First-principles data

crystal & space group & system & theory & remark & result \\
\hline
intermetallic Ca$_{2}$HfIr$_{3}$ & P6$_{3}$/mmc, hexagonal & neutral hafnium-on-iridium antisite (Hf$_{\mathrm{Ir}}$), 36-atom cell & r2SCAN+SOC & - & density of states within about 0.4 eV of the Fermi energy 0.616 states/eV per atom \\
intermetallic TiNb$_{2}$Mo$_{5}$ & I4/mmm, tetragonal & titanium-site tantalum (Ta$_{\mathrm{Ti}}$), 1 in 4 & HISS & - & density of states within about 0.4 eV of the Fermi energy 0.599 states/eV per atom \\
Ge1 Ta1 Te4 & - & germanium-site bismuth (Bi$_{\mathrm{Ge}}$) in a sheet, 1 in 6 & LDA & doubtful: the cells may differ in a second way, such as a distortion that only some of them made, so their differences needn't come from the stated change & density of states within about 0.4 eV of the Fermi energy 0.343 states/eV per atom \\
intermetallic Mg$_{9}$AgIn$_{2}$ & P4/mmm, tetragonal & - & LDA & - & density of states within about 0.4 eV of the Fermi energy 0.391 states/eV per atom \\
intermetallic CoRhNi$_{4}$Al$_{8}$ & P2/m, monoclinic & - & r2SCAN-L & - & density of states within about 0.4 eV of the Fermi energy 0.256 states/eV per atom \\
indium gold antimonide (InAu$_{2}$Sb) & Pm, monoclinic & neutral antimony vacancy defect (Vac$_{\mathrm{Sb}}$), 32-atom cell & PBEsol & - & density of states within about 0.4 eV of the Fermi energy 0.396 states/eV per atom \\
SnGe11 & R3 & - & GFN1-xTB (tight binding) & - & density of states within about 0.4 eV of the Fermi energy 0.106 states/eV per atom \\
platinum nickel silicide (PtNiSi$_{2}$) & P2$_{1}$/m, monoclinic & - & HSE06 & - & density of states within about 0.4 eV of the Fermi energy 0.237 states/eV per atom \\
tin silicide (Sn$_{2}$Si$_{3}$) & Cm, monoclinic & tin-site indium (In$_{\mathrm{Sn}}$) (site 1 of 4), 1 in 12 & r2SCAN+SOC & - & density of states within about 0.4 eV of the Fermi energy 0.086 states/eV per atom \\
zirconium gallium antimonide (Zr$_{6}$GaSb$_{2}$) & P-62m, hexagonal & - & optB86b-vdW & - & density of states within about 0.4 eV of the Fermi energy 0.514 states/eV per atom \\
PdGa4Al & I4/mcm & neutral Ga-on-Pd antisite, 24-atom cell & r2SCAN & doubtful & density of states within about 0.4 eV of the Fermi energy 0.272 states/eV per atom \\
cubic Mn$_{7}$CdO$_{12}$ & - & neutral oxygen vacancy defect (Vac$_{\mathrm{O}}$), 40-atom cell & HSE06 & - & density of states within about 0.4 eV of the Fermi energy 0.062 states/eV per atom; spin polarisation in the vicinity of the Fermi level 99.53 %; M$_{tot}$ per cell 56 μ_B; largest on-site spin moment 4.067 μ_B \\
scandium phosphide (Sc$_{3}$P) & Pnma, orthorhombic & - & rev-vdW-DF2 & - & density of states within about 0.4 eV of the Fermi energy 1.098 states/eV per atom \\
nickel bismuth selenide (Ni$_{3}$Bi$_{2}$Se$_{2}$) & I2$_{1}$3, cubic & selenium-site tellurium (Te$_{\mathrm{Se}}$), 1 in 8 & optB88-vdW & - & density of states within about 0.4 eV of the Fermi energy 0.363 states/eV per atom \\
C15 TiCo$_{2}$ & Fd-3m, cubic & cobalt-site beryllium (Be$_{\mathrm{Co}}$), 6.25% Be & LAK & - & density of states within about 0.4 eV of the Fermi energy 1.256 states/eV per atom \\
hafnium niobium titanium oxide (HfNbTi$_{2}$O$_{8}$) & C222, orthorhombic & - & r2SCAN & - & density of states within about 0.4 eV of the Fermi energy 0.375 states/eV per atom; spin polarisation in the vicinity of the Fermi level 63.98 %; largest on-site spin moment 0.309 μ_B \\
strontium tungsten oxide (SrW$_{4}$O$_{12}$) & Im-3m, cubic & neutral hydrogen at an interstitial site (H$_{\mathrm{i}}$), 34-atom cell & r2SCAN+SOC & doubtful: the cell's symmetry or starting geometry may have kept it from a lower structure & density of states within about 0.4 eV of the Fermi energy 0.206 states/eV per atom \\
C2 Ge7 Si5 & R3m, rhombohedral & germanium-site phosphorus (P$_{\mathrm{Ge}}$) (site 7 of 7), 14.3% P & v2-sregTM & - & density of states within about 0.4 eV of the Fermi energy 0.137 states/eV per atom \\
TaMn2Ga & P4/mmm & Sn substituting for Ga, 1 in 8 & r2SCAN & doubtful: the cells may be in different spin or electronic states, so their differences needn't come from the stated change & density of states within about 0.4 eV of the Fermi energy 0.573 states/eV per atom; spin polarisation in the vicinity of the Fermi level 17.04 %; M$_{tot}$ per cell 34.65 μ_B; largest on-site spin moment 2.963 μ_B \\
β-diniobium carbide & - & niobium-site magnesium (Mg$_{\mathrm{Nb}}$), 1 in 18 & PBEsol & - & density of states within about 0.4 eV of the Fermi energy 0.512 states/eV per atom \\
yttrium silicide (Y$_{5}$Si$_{3}$) & P6$_{3}$/mcm, hexagonal & yttrium-site silver (Ag$_{\mathrm{Y}}$) (8-fold site), 1 in 30 & PBEsol & - & density of states within about 0.4 eV of the Fermi energy 0.677 states/eV per atom \\
IrCo6Ni & P-6m2 & - & HSE06 & doubtful: the run may have ended in a false, metastable or unconverged electronic or spin state & density of states within about 0.4 eV of the Fermi energy 0.449 states/eV per atom; spin polarisation in the vicinity of the Fermi level -52.29 %; largest on-site spin moment 2.094 μ_B \\
intermetallic BaSc$_{2}$Ni$_{9}$ & R-3m, rhombohedral & scandium-site lutetium (Lu$_{\mathrm{Sc}}$), 25% Lu & r2SCAN & - & density of states within about 0.4 eV of the Fermi energy 0.875 states/eV per atom; spin polarisation in the vicinity of the Fermi level -38.96 %; largest on-site spin moment 0.380 μ_B \\
intermetallic Ti$_{4}$MoAl$_{3}$ & P4/mmm, tetragonal & aluminum-site mercury (Hg$_{\mathrm{Al}}$) (site 2 of 3), 1 in 12 & r2SCAN & - & density of states within about 0.4 eV of the Fermi energy 0.782 states/eV per atom \\
S5 Se3 Sn3 Ti1 & P1, triclinic & neutral sulfur vacancy defect (Vac$_{\mathrm{S}}$) (site 3 of 5), 24-atom cell & rVV10 & - & density of states within about 0.4 eV of the Fermi energy 0.296 states/eV per atom \\
intermetallic Nb$_{3}$V$_{8}$Mo & P3m1, trigonal & - & HSE06 & - & density of states within about 0.4 eV of the Fermi energy 0.555 states/eV per atom \\
intermetallic Nb$_{6}$MnAl & Pm-3, cubic & neutral manganese vacancy defect (Vac$_{\mathrm{Mn}}$), 32-atom cell & rMS-RPBEl & - & density of states within about 0.4 eV of the Fermi energy 0.878 states/eV per atom \\
trigonal BaO$_{8}$RuV$_{2}$ & #164 & - & r2SCAN & - & density of states within about 0.4 eV of the Fermi energy 0.208 states/eV per atom; spin polarisation in the vicinity of the Fermi level -98.12 %; largest on-site spin moment 1.214 μ_B \\
barium molybdenum chromium oxide (Ba$_{2}$MoCrO$_{6}$) & Fm-3m, cubic & molybdenum-site niobium (Nb$_{\mathrm{Mo}}$), 1 in 4 & WC & - & density of states within about 0.4 eV of the Fermi energy 0.217 states/eV per atom; spin polarisation in the vicinity of the Fermi level -76.11 %; M$_{tot}$ per cell 9 μ_B; largest on-site spin moment 2.435 μ_B \\
niobium telluride (Nb$_{5}$Te$_{4}$) & I4/m, tetragonal & niobium-site erbium (Er$_{\mathrm{Nb}}$) (12-fold site), 20% Er & r2SCAN & - & density of states within about 0.4 eV of the Fermi energy 0.692 states/eV per atom; spin polarisation in the vicinity of the Fermi level -34.60 %; M$_{tot}$ per cell 2.826 μ_B; largest on-site spin moment 2.892 μ_B \\
intermetallic ZnIn$_{2}$ & Fm-3m, cubic & indium-site mercury (Hg$_{\mathrm{In}}$), 1 in 16 & vdW-DF-cx & doubtful & density of states within about 0.4 eV of the Fermi energy 0.347 states/eV per atom \\
C14 HfFe$_{2}$ & P6$_{3}$/mmc, hexagonal & - & r2SCAN & - & density of states within about 0.4 eV of the Fermi energy 0.489 states/eV per atom; spin polarisation in the vicinity of the Fermi level 3.93 %; largest on-site spin moment 2.537 μ_B \\